## Zn3SO2 (space group Cmc21), (110)-oriented surface, 15.3 Å thick
HSE06@PBE results
calculated band gap: 3.07 eV

## In2AlSc3N6 (space group C2/m)
MACE-MPA-0 (machine-learned potential) results
shear modulus (Hill average): 121.1 GPa
Young's modulus (Hill average): 300.5 GPa